formula & space group & case & method & remark & directional harmonic mean hole mass ⟨1/mh*⟩⁻¹ [m₀] \\
\hline
GeSi2N4 & Cc & -2% [001] uniaxial strain & GFN1-xTB (tight binding) & doubtful & 2.415 \\